First-principles data

formula & space group & case & functional & remark & maximum zone-center phonon frequency (no LO-TO splitting) [cm^-1] \\
\hline
BaSrTe$_{2}$O$_{8}$ & R$\bar{3}$, rhombohedral & - & MACE-MPA-0+D3(BJ) (machine-learned potential) & without LO-TO splitting & 767 \\
PtNi & R$\bar{3}$m, rhombohedral & biaxial ε$_{∥}$ = +1%, (11$\bar{2}$0) plane & SevenNet-l3i5 (machine-learned potential) & without LO-TO splitting & 255 \\
Ga$_{2}$N & I4$_{1}$/amd, tetragonal & - & GGA-PBEsol & without LO-TO splitting & 551 \\
Ba$_{2}$Ag$_{5}$LaSe$_{5}$S & Cm, monoclinic & - & SevenNet-0 (machine-learned potential) & without LO-TO splitting & 205 \\
BaBi$_{2}$Te$_{4}$ & R$\bar{3}$m, rhombohedral & - & DFT-LDA & without LO-TO splitting & 148 \\
Na$_{2}$Al$_{2}$OSe$_{3}$ & C2, monoclinic & - & r2SCAN+D4 & without LO-TO splitting & 789 \\
Sr2Ag2PAs & P-6m2 & at 4 GPa & GGA-PBEsol & without LO-TO splitting & 254 \\
Ba2As & Fm-3m & - & PET-OMAD-S (machine-learned potential) & without LO-TO splitting & 133 \\
tetragonal CHN & - & at p = 1.5 GPa & DFT-LDA & without LO-TO splitting & 2837 \\
Ga$_{2}$AlN$_{3}$ & I$\bar{4}$m2, tetragonal & - & GGA-PBEsol & without LO-TO splitting & 733 \\
Y$_{3}$Ir$_{2}$CuAl$_{3}$ & P$\bar{6}$2m, hexagonal & - & MACE-MPA-0 (machine-learned potential) & without LO-TO splitting & 263 \\
HgInI & F$\bar{4}$3m, cubic & - & SevenNet-l3i5 (machine-learned potential) & without LO-TO splitting & 26 \\
PdAu & C2/m, monoclinic & - & GGA-PBEsol & without LO-TO splitting & 200 \\
CoPd$_{5}$ & P$\bar{6}$2m, hexagonal & (10$\bar{1}$0) biaxial strain, ε$_{∥}$ = +2.25%, ε$_{⊥}$ = 0 & GGA-PBEsol & without LO-TO splitting & 203 \\
PbAg2SiSTe3 & Cm & - & GGA-PBEsol & without LO-TO splitting & 476 \\
Ac4N2O3 & C2/m & - & HSE & without LO-TO splitting & 551 \\
V$_{2}$Pt$_{3}$Zn & P4/mmm, tetragonal & +1.5% [001] uniaxial strain & GGA-PBEsol & without LO-TO splitting & 306 \\
SnGe3Si6 & Imm2 & +1.5% biaxial strain in the (100) plane & r²SCAN & without LO-TO splitting & 471 \\
Au$_{2}$Cu$_{3}$ & I4/mmm, tetragonal & at p = 3 GPa & GGA-PBEsol & without LO-TO splitting & 221 \\
SrLa2SnO6 & R3 & - & MACE-MPA-0 (machine-learned potential) & without LO-TO splitting & 544 \\
TiAuZnAl & Pmmm, orthorhombic & constrained to the TiAuZnGa lattice & PET-OMAD-S (machine-learned potential) & without LO-TO splitting & 346 \\
AgBi$_{3}$S$_{6}$ & P$\bar{1}$, triclinic & +0.8% [010] uniaxial strain & optPBE-vdW & without LO-TO splitting & 305 \\
La2CoSn & R3m & -0.8% biaxial strain in the (11-20) plane & r²SCAN & without LO-TO splitting & 183 \\
Ga$_{2}$Al$_{5}$P$_{4}$Sb$_{3}$ & R3m, rhombohedral & biaxial ε$_{∥}$ = +4.5%, (11$\bar{2}$0) plane & GGA-PBEsol & without LO-TO splitting & 395 \\